wurtzite AlN (P6₃mc), sulfur–titanium complex (S(N)–Ti(Al)), ground-state structure at each charge state q by DFT-HSE06 (remark: not checked against measurements) => (+/0) defect level above the top of the valence band 4.01 eV, pressure coefficient of ε(+1/0) − EV 9 meV/GPa, pressure coefficient of the depth of the (+1/0) charge transition level below the conduction band edge 35 meV/GPa
ordered AlSb₀.₇₅As₀.₂₅ (P4̄3m), interstitial silicon (Siᵢ), ordered phase of the alloy by DFT-HSE06 (remark: a lower state may be missing; spin-orbit coupling matters here, and is left out; this method missed its lab check) => (2+/0) defect level above the top of the valence band 1.01 eV, (2+/0) defect level below the bottom of the conduction band 0.41 eV